Computed values

1. Na2CN2 (space group C2/m): DFT (r2SCAN) density 2.24 g/cm³, energy above competing phases -161 meV/atom, cohesive energy 4.45 eV/atom
2. SrLaGa3 (space group Cmcm), spin-orbit: if heavy: linear response in r²SCAN electron-phonon coupling λ 0.61
3. NaNi4P2 (space group P4_2/mnm): DFT (r2SCAN) volume 12.3 Å³ per atom
4. half-Heusler TiPtSn (space group F-43m): DFT (r2SCAN) formation energy -0.94 eV per atom
5. Sb3Te2S2 (10-1) surface (space group C2/m): r²SCAN+rVV10 ionization potential 4.54 eV
6. CrB-type NbB (space group Cmcm): DFT (r2SCAN) formation energy -0.85 eV per atom
7. Cr7(PO4)6 (space group P-1): r²SCAN+U bulk modulus 142 GPa
8. ordered LaTe0.75S0.25 (space group R-3m): DFT-LDA formation energy -1.77 eV per atom
9. PrZnGa3 (space group I-4m2): DFT (r2SCAN) density 7.13 g/cm³, energy above competing phases 3 meV/atom, states at Fermi level 0.24 per eV per atom
10. Ti3SnN2 (space group P6_3/mmc), double counting: following, bands: r2scan, kelvin: 600, wavelength: 5000: r²SCAN+DMFT at 600 K with no U on the anions, paramagnetic, from the conductivity under 0.5 eV plasma energy of the conductivity under 0.5 eV by DMFT 4.65 eV
11. La3In5O12 (space group Ia-3d): r²SCAN0 calculated least direct gap 4.84 eV, calculated band gap with spin-orbit coupling 4.83 eV, density 6.69 g/cm³, energy above competing phases 47 meV/atom
12. SrGeOSe2 (001) surface (space group P2_12_12_1): r²SCAN+rVV10 surface energy 0.57 J/m²